r2SCAN+rVV10 predicts that cubic NdZn(110) deposited on tetragonal SrMoO4(001) (remark: this method failed a lab check: work of separation) has a work of separation of 1.05 J m-2. r2SCAN+rVV10 gives Cu(111) on PbWO4(101) (scheelite structure) (remark: this method failed a lab check: a work of adhesion's change between two substrates) a work of separation of 0.630 J m-2, an adhesion work (no more than twice the surface energy of the metal) of 0.632 J m-2 and a contact angle (CA) of 131 deg. r2SCAN+rVV10 predicts that the 2D heterostructure PtTe2/WTeSe has an interlayer binding energy of 16.0 meV Å⁻², a vertical distance between the layers of 3.60 Å and an interfacial dipole step ΔV of -0.0341 eV. r2SCAN+rVV10 predicts that a K(110)/La2O3(0001) stack (remark: this method failed a lab check: a work of adhesion's change between two substrates) has a work of separation of 0.230 J m-2, an adhesion work (no more than twice the surface energy of the metal) of 0.233 J m-2 and a contact angle (CA) of 40.5 deg. r2SCAN+rVV10 gives Fm-3m Al(111) on P-3m1 SiTe2(0001) a work of separation of 0.878 J m-2, a shortest nearest-neighbor distance across the interface of 2.70 Å and a Φ(Al) − Φ(SiTe2) of -0.891 eV. r²SCAN gives aluminum containing dissolved niobium at 600 kelvin a solute relaxation volume of 2.50 Å³. r2SCAN+rVV10 with HSE06 band edges predicts that cubic Cs2TeBr6(111) on a hexagonal MoTe2(0001) substrate has a valence band step from MoTe2 to Cs2TeBr6 of -1.17 eV and a conduction band step from MoTe2 to Cs2TeBr6 of 0.0576 eV. r2SCAN+rVV10 with HSE06 band edges predicts that F-43m CuBr(110) on I4/m Ga2Te5(121), fit 3 has a valence band step from Ga2Te5 to CuBr of 0.226 eV and a conduction band step from Ga2Te5 to CuBr of 0.918 eV. r2SCAN+rVV10 gives TaN(10-10) (P-6m2) deposited on cubic ZrO2(110), fit 2 a shortest nearest-neighbor distance across the interface of 1.86 Å and an interface dipole barrier of 2.40 eV. r2SCAN+rVV10 gives cubic LiBr(110) deposited on cubic BaSnO3(100), fit 2 a work of separation of 0.795 J m-2, a shortest nearest-neighbor distance across the interface of 1.98 Å and an interface dipole barrier of 1.04 eV. r2SCAN+rVV10 predicts that R-3m Sb2Te3(0001) on P42/nmc HfO2(101) has a work of separation of 0.331 J m-2, a shortest nearest-neighbor distance across the interface of 3.21 Å and an interface dipole barrier of -0.200 eV. HSE06 + spin-orbit coupling gives a Zn0.625Cd0.375S0.5625Se0.4375/Al0.3125Ga0.6875As0.6875P0.3125 heterostructure on GaAs(110) (remark: this method failed a lab check: barrier for electrons) a conduction band step from Zn0.625Cd0.375S0.5625Se0.4375 to Al0.3125Ga0.6875As0.6875P0.3125 of 0.575 eV.